GdYAl2O6 (R32, rhombohedral) was studied in PW91 (remark: doubtful: it includes the strain energy of another functional's geometry), where its energy of mixing from YAlO3 and GdAlO3 in the R-3c structure equals 0.837 meV/atom.